Compound; Symmetry; Method; Elastic constant C13 [GPa]; Elastic constant C33 [GPa]; Elastic constant C44 [GPa]; Drude plasma energy (mean over directions) [eV]; Drude plasma energy (in the basal plane) [eV]; Drude plasma energy (along c) [eV]
Ga1 Pt1 Sr1; P-6m2; PBEsol; 43.08; 58.83; 22.26; 5.343; 5.916; 3.954